| Compound | Symmetry | System | Method | Remark | Result |
|---|---|---|---|---|---|
| GaInO₄Zn | R3m | Bi-on-Ga substitution | DFT-HSE06 | further charges may be stable | (2+/1+) double donor level above the valence band 1.03 eV; (2+/1+) double donor level below the conduction band 2.00 eV; (1+/0) donor level above the valence band 1.46 eV; (1+/0) donor level below the conduction band 1.57 eV |
| ordered Ga₀.₂₅Al₀.₇₅N | Pm | antisite N on the Al sublattice, site 1b at 1.0 0.5 0.5, in the growth that favours it most | r2SCAN with HSE06 band edges | - | formation energy ΔEf with the Fermi level at the center of the bandgap 8.98 eV |
| 2H-WS2 | P63/mmc | Re on W's site next to a vacancy of S | DFT-HSE06 | the donor level of Re_W is probably too deep | pairing energy for EF at the VBM (positive if bound) 0.08 eV; pairing energy for EF at midgap (positive if bound) 0.70 eV; pairing energy for EF at the CBM (positive if bound) 1.15 eV; pairing energy for neutral defects (positive if bound) 1.01 eV |
| BeZnSi2P4 | I-4 | Be vacancy | r2SCAN with HSE06 band edges | further charges may be stable | unpaired-electron count n_unp at a net charge of +2 0.00; unpaired-electron count n_unp at a net charge of -1 1; unpaired-electron count n_unp at a net charge of -2 0.00 |
| SeZn | - | diffusion of Zn-site Cu via Zn vacancies, q = -2, unpaired electrons: 1 | DFT-HSE06 | - | ΔEm for 3D migration 1.36 eV; highest saddle-point energy for solute jumps 0.93 eV |
| F₄KMoNaO₂ | P4/nmm | (001) face, O-terminated, with Na beneath, from the bulk band edges | DFT-HSE06 | - | ionization energy 8.98 eV |
| Cu₂Mg₂Sb₄Sr₃ | P-3m1 | (10-11) face, Cu-terminated, with Sb, Sr, Mg and Sb beneath | r2SCAN+rVV10 | - | surface energy γ 0.72 J/m² |
| Cu₂HfRh | I4/mmm | (112) face, Cu2HfRh-terminated, with Cu2HfRh beneath | DFT-r2SCAN | - | directionally averaged tensile surface stress 2.5 N/m |
| GeO | Pmn2₁ | - | r2SCAN+rVV10 | - | electron affinity of an isolated layer 2.92 eV; monolayer thickness excluding van der Waals radii 2.31 Å; interlayer distance in the bulk crystal 4.49 Å; closest atomic contact between neighboring layers 3.63 Å |
| Ba₂Sn₀.₅Zr₀.₅O₄ | I4/mmm | random-alloy phase | DFT-r2SCAN | - | formation energy per atom -3.00 eV atom⁻¹ |
| Ca₄Ga₃Pd | Pmm2 | (010) face, Ca₂PdGa-terminated, with Ca₂Ga₂ beneath | DFT-r2SCAN | - | work function 3.14 eV |
| Ba₂PtZn₃ | Fmmm | (001) face, terminated by 2 Zn, with Pt beneath | DFT-r2SCAN | - | work function 3.78 eV |